Crystal; Space group; Case; Functional; Remark; Result
ZnSiN2; I-42d; -; SevenNet-0 (machine-learned potential); -; atomic volume 10.5 Å3/atom
orthorhombic MgLuNO; Pmma; -; MACE-MPA-0 (machine-learned potential); without LO-TO splitting; highest-frequency Γ mode without LO–TO splitting 524 cm^-1
cubic ScNi4Cu; F-43m; -; LDA (VWN); -; calculated bandgap energy 0.00 eV
MgAg2GeS4; I-4; -; SG4; -; effective mass of electrons 0.18 mₑ
tetragonal LiCuAl2S4; I-4; -; PBEsol; -; ε(0) 7.7
rhombohedral Sc2TeS; R3m; -; r2SCAN; -; "D(E) averaged from about 0.2 eV below to about 0.2 eV above EF 0.224 states/eV per atom; avg. Fermi velocity vF 2.818 10⁵ m/s"
trigonal CaMg2As2; P-3m1; -; DD-PBE0; -; calculated minimum direct band gap 2.256 eV
trigonal RaSrPd2O6; P3m1; -; PBEsol; -; "lowest zone-center optical phonon frequency (negative if imaginary) -58.26 cm^-1; average high-frequency dielectric constant 5.622; long-wavelength index of refraction (isotropic average) 2.371; optical anisotropy Δn (ne − no) 0.661"
monoclinic ScAgS2; C2; -; PBEsol; -; "lowest zone-center optical phonon frequency (negative if imaginary) 50.84 cm^-1; average high-frequency dielectric constant 10.44; average lattice thermal conductivity at 300 K 1.461 W/mK; mean phonon thermal conductivity κph at 300 K, excluding phonon-isotope scattering 1.462 W/mK; long-wavelength index of refraction (isotropic average) 3.231"
tetragonal Ti4MoCo5; P4/mmm; -; PBEsol; -; calculated bandgap energy 0.00 eV
cubic RhIn2; Fm-3m; in the AuIn2 lattice; PET-OMAD-S (machine-learned potential); without LO-TO splitting; highest-frequency Γ mode without LO–TO splitting 115 cm^-1
monoclinic Pb3SnTe4; C2/m; -; GW (G0W0 from HSE06); -; calculated bandgap energy 0.79 eV
tetragonal V2Ni5Pd; I4/mmm; -; r2SCAN; -; "D(E) averaged from about 0.4 eV below to about 0.4 eV above EF 0.936 states/eV per atom; spin polarisation in the vicinity of the Fermi level 77.68 %; highest zone-center phonon frequency of the computed cell 296.6 cm^-1; highest spin moment of any atom 1.237 μB; energy relative to the composition-weighted average of VPd3 and VNi3 in their Pm-3m forms 44.89 meV/atom"
YAu5; P6/mmm; -; MACE-MPA-0 (machine-learned potential); -; atomic volume 20.9 Å3/atom
tetragonal RuAl7; P4/mmm; -; r2SCAN; -; D(E) averaged from about 0.2 eV below to about 0.2 eV above EF 0.379 states/eV per atom
CoAl2; Fm-3m; -; HSE06; -; "elastic stiffness c44 46.90 GPa; νH 0.323; longitudinal wave speed cL in a polycrystal 6.777 km s⁻¹; transverse elastic wave velocity in the polycrystal 3.467 km s⁻¹; Debye temperature derived from elastic moduli 473.5 K"
tetragonal ZrNbCu2Si4; P4mm; -; HSE06; -; calculated bandgap energy 0.00 eV
trigonal In4P3As; P3m1; +2.4% [0001] uniaxial strain; PBEsol; -; "E_strained − E_unstrained 5.000 meV/atom; σ (uniaxial, tension positive) 2.568 GPa"
monoclinic Ba3Ca3SeS5; Cm; -; PBEsol; -; incompressibility 51 GPa
zircon-type LuVO4; I41/amd; -; PBEsol; -; "elastic stiffness c44 46.49 GPa; highest zone-center phonon frequency of the computed cell 905.5 cm^-1; νH 0.334; longitudinal wave speed cL in a polycrystal 5.907 km s⁻¹; transverse elastic wave velocity in the polycrystal 2.946 km s⁻¹; Debye temperature derived from elastic moduli 421.9 K"
tetragonal Zr2Pt2GaSb; I-42d; pressurized to 4 GPa; AM05; -; calculated minimum direct band gap 1.127 eV
monoclinic YInS3; Cm; -; rVV10; -; atomic volume 25.9 Å3/atom
cubic Hf4N; Pm-3m; -; r2SCAN; -; "νH 0.264; longitudinal wave speed cL in a polycrystal 4.510 km s⁻¹; transverse elastic wave velocity in the polycrystal 2.556 km s⁻¹; Debye temperature derived from elastic moduli 322.4 K"
tetragonal Mg4Sb2O; I4/mmm; -; r2SCAN; -; mh* (harmonic average over directions) 0.354 mₑ